First-principles data

crystal; system; method; remark; binding energy E_b of the chlorine 2p3/2 level with respect to the vacuum level of the surface without adsorbates (calibrated to one measured line) [eV]
bare amorphous HfO2; "Cl atom (in Cl3Hf; bonded to Hf; Cl-Hf 2.35 Å) of reacted HfCl4 (split into Cl3Hf (on Hf and O) and Cl (on Hf)), coverage 0.84 per nm²"; PBEsol ΔSCF on r²SCAN+rVV10 geometries; "its lab check passed, but had no case like this; one small patch, and a learned potential made the glass; other products may be lower"; 203.81